Computed values

MoSe3Te5W3 [P3m1] / r²SCAN+rVV10 / unit-cell parameter a 3.443 Å / unit-cell edge length c 27.67 Å
Ge2LaNiRu [I-4m2] / DFT-PBEsol / formation enthalpy -0.7 eV per atom
GaNiZr(10-10) [P-62m], film thickness 17.7 Å / DFT-HSE06 / electronic DOS in a window of about ±0.2 eV centered on the Fermi energy 0.375 states/eV per atom
Sc6SnZn5, (010) film, film thickness ~7 Å, {110}-oriented with respect to the parent cubic axes / DFT-HSE06 / calculated band gap 0.0 eV
Mg4NiO5 [C2/m], (100) surface, 12.8 Å film / DFT-r2SCAN / highest spin moment of any atom 1.664 μ_B
Au3Y(001) [Pmmn], film thickness 15.3 Å / DFT-HSE06 / E_vac − EF 3.5 eV
BBiCaS4 [C2/m], sheet, 2-layer slab / DFT (LDA) / CBM depth below vacuum 4.2 eV
FeGa3N4 [P-43m] / AM05 (remark: not the ground state; doubtful: it includes the strain energy of another functional's geometry) / formation enthalpy -0.2 eV per atom
Y3NiGa3Sn2 [P-62m], (10-10) surface, 12.4 Å film / SOGGA (remark: doubtful: it includes the strain energy of another functional's geometry) / specific surface energy 1.0 J/m²
BFeY(100) [P4/nmm], film thickness 7.0 Å / PBEsol+SOC / specific surface energy 2.1 J/m²
Ti2Te3 [R-3], neutral Te-on-Ti antisite (7-fold site), 30-atom cell, Te-rich / DFT-HSE06 (remark: doubtful: it includes the strain energy of another functional's geometry) / energy of formation 2.1 eV
Se4TeZr [P2/m] / HSE06+D3 / mean atomic volume 27 A^3/atom
GaLiSe4Zn2 [I-42m], point defect Ti_Ga, sublattice concentration 1/4 / PBE0 (remark: doubtful) / calculated largest energy gap near the Fermi level 2.693 eV
α-Ga2O3 [R-3c], point defect Bi_Ga, sublattice concentration 1/16 / DFT-HSE06 / energy of substitution 4.3 eV
LaRuGe3 [I4mm], As substituting for Ge (5-fold site), 1 in 15 / HISS / electronic DOS in a window of about ±0.4 eV centered on the Fermi energy 0.287 states/eV per atom
GeIrTi [P-62c], point defect Ga_Ge, sublattice concentration 1/12 / DFT-HSE06 / energy of substitution -0.1 eV